DFT results

CH2 adsorbed on Si0.5Ge0.5(100)-(2×1), with one H on each dimer atom, coverage 0.82 per nm², intact | rev-vdW-DF2//r²SCAN+rVV10 (remark: not checked against measurements; one random arrangement of the alloy; at best metastable, as a reacted form is lower in r2SCAN+rVV10; a bond of the surface opens) | adsorption energy (negative if bound): -3.93 eV